Simulation summary

According to r2SCAN+rVV10, a freestanding (111)-oriented monoclinic HfO2 (P21/c) thin film with a thickness of 2 cation layers (uncapped, lattice free to relax in plane, pre-relaxation areas) (remark: not checked against measurements; the film left that phase as it relaxed, and what it became depends on the search) has a mean bond length of O bound to 3 cations (at the surface) of 2.14 Å, a mean Bader charge of O bound to 3 cations (at the surface) of -1.33 e, a mean bond length of O bound to 4 cations (at the surface) of 2.14 Å and a mean Bader charge of O bound to 4 cations (at the surface) of -1.33 e. According to r2SCAN+rVV10, a freestanding (010)-oriented monoclinic ZrO2 (P21/c) thin film with a thickness of 6 cation layers (after adsorption of 3 H2O per 27 Å² on each of the two surfaces) (remark: not checked against measurements) has a mean bond length of O bound to 3 cations (at the surface) of 2.11 Å, a mean Bader charge of O bound to 3 cations (at the surface) of -1.31 e, a mean bond length of OH bound to 1 cation (at the surface) of 2.07 Å, a mean Bader charge of OH bound to 1 cation (at the surface) of -0.68 e, a mean bond length of OH bound to 2 cations (at the surface) of 2.15 Å and a mean Bader charge of OH bound to 2 cations (at the surface) of -0.68 e. According to r2SCAN+rVV10, a Pca2_1 Hf0.5Zr0.5O2 (101) slab in vacuum (8 cation layers) (polar axis: c, ordering: alternate Hf and Zr planes, cell area: 37 Å², adsorbed per face: 2 H2O/cell, positive-to-negative face transfer: 1 H⁺/cell) (remark: not checked against measurements) has a mean bond length of O bound to 3 cations (at the polarization's negative face) of 2.12 Å, a mean Bader charge of O bound to 3 cations (at the polarization's negative face) of -1.32 e, a mean bond length of OH bound to 1 cation (at the polarization's negative face) of 2.07 Å, a mean Bader charge of OH bound to 1 cation (at the polarization's negative face) of -0.69 e, a mean bond length of OH bound to 2 cations (at the polarization's negative face) of 2.20 Å and a mean Bader charge of OH bound to 2 cations (at the polarization's negative face) of -0.71 e.